DFT results

TlTmCdCl6 in P-31c / HSE06 (remark: 4f levels left out) / theoretical E_g (direct) 4.72 eV / theoretical SOC-corrected band gap 4.67 eV / theoretical direct gap E_g,dir with spin-orbit coupling included 4.67 eV
KF (potassium fluoride) in Pm-3m / HSE06 / theoretical E_g (direct) 8.94 eV / theoretical SOC-corrected band gap 8.91 eV [observed: KF (rock-salt, Fm-3m): band gap = 11.0 eV (approximate); KF (rocksalt, Fm-3m): band gap = 10.7 eV]